First-principles data

- Ta₂N (tantalum nitride) (P3̄m1), randomly distributed substitutional W on Ta sites, 12.1 defects per 100 lattice sites, i.e. 18% of the Ta sublattice: LDA on PBEsol geometries (remark: a cell changed shape, which a film might not allow) density of states at the Fermi level 0.47 states/(eV atom)
- amorphous Si3N4 with 4.3 F and 4.3 NH per nm², band of the N-H stretch of hydrogen-bonded NH bonded to two Si (one mode per cell), slab model with a cell area of 1.2 nm²: rev-vdW-DF2 (remark: one small patch, and a learned potential made the glass) mean length of the stretching bonds 1.025 Å
- InGaZnO₄ with an amorphous structure, O atom (bonded to 3 In and 1 Ga; 3.34 Å from the defect) at interstitial H (charge +1; as a hydroxyl; nearest metals Ga at 2.3 Å, In at 2.7 Å, In at 2.8 Å, Ga at 2.8 Å and In at 3.0 Å): LAK on r2SCAN geometries (remark: such values missed their lab check; a learned potential made the glass) quadrupole coupling C_Q of ¹⁷O 2.35 MHz
- reaction RuO₂* → RuO* + O* on Ru/Si-terminated CsCl-type RuSi(110): r2SCAN+rVV10//rev-vdW-DF2 (remark: the same calculation in rev-vdW-DF2 missed its lab check; the barrier may be too low, as DFT didn't follow the whole path; the barrier may be far too high, as the path may not begin at the reactant's lowest pose) energy of the transition state relative to the gas-phase reactant -4.11 eV
- SiH₂F₂* → SiH₂F* + F* step on the Si-terminated RhSi(011) slab (MnP prototype, axes b < a < c): rev-vdW-DF2 (remark: further bonds break past the saddle) Si-F distance in the transition state (breaking bond) 2.20 Å, magnitude of the transition state's imaginary frequency (rigid slab) 386 cm-1, net Bader charge on the adsorbate in the transition state -0.39 e, zero-point correction to the forward barrier -0.03 eV
- 3C-CSi (F4̄3m), Be replacing Si, -2 charge state, 1 × 10²⁰ defects per cm³, excluding phonon scattering by free carriers: r2SCAN + T-matrix and Boltzmann transport (remark: this method missed its lab check on dopants that give free carriers; the defect's scattering is probably a little low; the change in the bonds probably reaches beyond the atoms calculated) mean phonon-defect scattering rate (2 THz) 0.048 ns⁻¹, mean phonon-defect scattering rate (3 THz) 0.23 ns⁻¹, mean phonon-defect scattering rate (4 THz) 0.66 ns⁻¹, mean phonon-defect scattering rate (6 THz) 3.3 ns⁻¹, mean phonon-defect scattering rate (8 THz) 18 ns⁻¹, mean phonon-defect scattering rate (12 THz) 83 ns⁻¹
- otherwise clean Si(001)-(2×1) surface, loss peak (mostly the Si-H stretch of SiH bonded to three Si) in the infrared difference spectrum (after less before, reacting groups only, field normal to the surface, 20 cm-1 line width) of the step H* + Cl* → HCl(g) (at neighbouring atoms of two dimers in one row (Si-H and Ge-Cl)), slab model with a cell area of 2.4 nm²: r2SCAN+rVV10 (remark: the product may have lower forms) harmonic wavenumber 2177 cm-1
- Al,Ga-codoped polar orthorhombic (Pca2_1) ZrO₂ with Al on 3.12% and Ga on 3.12% of the cation sites and compensating vacancies on 1.56% of the O sites, zero external stress, random alloy modelled by one Zr₃₀AlGaO₆₃ SQS: r2SCAN meta-GGA (remark: not checked against measurements) Hill bulk modulus 191 GPa, Hill shear modulus 84 GPa
- (111) surface of TiN with a full oxygen overlayer where the next nitrogen layer would lie and hydrogen on every third oxygen atom, N atom (in C6H20N3Sn, which has no bond to the surface; bonded to 2 C and Sn) of reacted Sn(NMe2)4 (split into C6H20N3Sn (with H2 from the slab, with no bond to the surface) and C2H7N (with H from the slab, with no bond to the surface)), surface coverage 1.08 nm⁻²: r2SCAN on r2SCAN+rVV10 geometries (remark: an idealized termination; other products may be lower) Bader charge of N (ground state) -1.29 e
- (100) face of bare copper, ordered monolayer of the thiol C12H23F3S (R-SH → RS* + ½ H2, R = 12,12,12-trifluorododecyl), molecules packed at 3.16 per nm², 1 to a cell: rev-vdW-DF2 (remark: this kind of calculation missed its lab check; without the metal adatoms that real thiolates bind) monolayer thickness (from the uncoated surface's top atom to the molecules', not counting H) 11.9 Å
- surface reaction SiHBr_ads → SiBr_ads + H_ads on single-crystal Mo(321): harmonic transition-state theory on optB88-vdW//rev-vdW-DF2 (remark: the same calculation in rev-vdW-DF2 missed its lab check on barriers; the path may rise further; only an estimate, as no saddle converged) log10 of the forward rate constant in s⁻¹ (200 °C) 10.7, log10 of the forward rate constant in s⁻¹ (300 °C) 11.2, log10 of the forward rate constant in s⁻¹ (400 °C) 11.4, log10 of the backward rate constant in s⁻¹ (300 °C, per site at unit coverages) 13.1
- gaseous RhCp(py), name: (cyclopentadienyl)(pyridine)rhodium: ωB97M-V//ωB97X-D3(BJ) Rh 4d share of the extra electron's orbital in the rearranged anion 55 %, C 2p share of the extra electron's orbital in the rearranged anion 39 %, root-mean-square radius of the extra electron's orbital in the rearranged anion 2.0 Å
- gaseous IrO(OH)2⁺, cation of: dihydroxooxoiridium: ωB97M-V//ωB97X-D3(BJ) ground-state spin multiplicity 1
- aqueous conversion of [YF2(OH)(H2O)4] (capped octahedral, singlet) to [YF2(OH)(H2O)3] (octahedral, singlet), balancing H2O in the liquid state: LC-ωPBE-D3(BJ)/SMD//B3LYP-D4 with no outer waters (remark: not checked against measurements) standard Gibbs energy change at 25 °C -17.9 kJ/mol
- amorphous indium-zinc oxide (1:3 In:Zn), O atom (bonded to 2 In and 1 Zn; 2.82 Å from the defect) at an O vacancy (charge 0; the missing O was bonded to 4 Zn; nearest metals Zn at 1.5 Å, Zn at 1.9 Å, Zn at 2.2 Å, Zn at 2.3 Å and Zn at 3.3 Å): LAK on r2SCAN geometries (remark: such values missed their lab check; a learned potential made the glass; includes a lasting rearrangement of the glass) quadrupole coupling C_Q of ¹⁷O 3.47 MHz
- amorphous SiO2 with 4.1 OH per nm², HfCl4 adsorbed on a full inhibitor layer of 1,2,4-triazole (bound by triazole + OH* → C2H2N3* + H2O; 3.4 per nm²), 1.45 nm² cell: HSE06-D3(BJ)//r2SCAN+rVV10 (remark: not checked against measurements; one patch of a glass that a learned potential made; the slab has a lower form) molecular adsorption energy (negative if bound) -1.56 eV